{"formula": "MoW3S7Te", "sg": "P3m1", "xc": "GFN1-xTB (tight binding)", "remark": "doubtful: it relaxed to a cell whose proportions differ from the given one's by over 8%", "K0 [GPa]": 66}
{"formula": "Nb-Fe-Ni compound NbFe2Ni5", "sg": "I4/mmm, no. 139", "case": "in the unit cell of CrFe2Ni5", "xc": "PET-OMat-S (machine-learned potential)", "K0 [GPa]": 216}
{"formula": "Fe-Pt compound Fe7Pt", "sg": "I4/mmm, no. 139", "xc": "r²SCAN", "K0 [GPa]": 194}
{"formula": "Ca-Mg-Pt compound CaMg2Pt", "sg": "Cmcm, no. 63", "xc": "SevenNet-l3i5 (machine-learned potential)", "K0 [GPa]": 44}
{"formula": "La-Sn compound La4Sn3", "sg": "R-3, no. 148", "case": "in the unit cell of La4Zn3", "xc": "GGA-PBEsol", "K0 [GPa]": 93}
{"formula": "B2 AlPd", "sg": "Pm-3m, no. 221", "case": "in the unit cell of PdGa", "xc": "GGA-PBEsol", "K0 [GPa]": 156}
{"formula": "Ni3AuC (nickel gold carbide)", "sg": "Pm-3m, no. 221", "xc": "SOGGA", "K0 [GPa]": 242}
{"formula": "ordered Mg0.5Cd0.5Cl", "sg": "C2/m, no. 12", "xc": "rVV10", "K0 [GPa]": 17}
{"formula": "CdPb5S3Se3", "sg": "P4/mmm, no. 123", "xc": "SOGGA", "K0 [GPa]": 58}
{"formula": "Ru-Ni compound Ru7Ni", "sg": "Fm-3m, no. 225", "xc": "GGA-PBEsol", "K0 [GPa]": 329}
{"formula": "Ta-Mo compound Ta7Mo", "sg": "R-3m, no. 166", "xc": "PET-OMat-S (machine-learned potential)", "K0 [GPa]": 191}
{"formula": "CuGe4 (copper germanide)", "sg": "P3121, no. 152", "xc": "SevenNet-0 (machine-learned potential)", "K0 [GPa]": 70}
{"formula": "Ni-Ag-In compound Ni2AgIn4", "sg": "R-3m, no. 166", "xc": "GGA-PBEsol", "K0 [GPa]": 86}
{"formula": "W-Co compound WCo7", "sg": "Fm-3m, no. 225", "xc": "PET-OMat-S (machine-learned potential)", "K0 [GPa]": 187}
{"formula": "MoSeTe", "sg": "C2/m, no. 12", "xc": "r2SCAN+rVV10", "K0 [GPa]": 39}
{"formula": "InSe2 (indium selenide)", "sg": "P-3m1, no. 164", "xc": "r²SCAN", "K0 [GPa]": 53}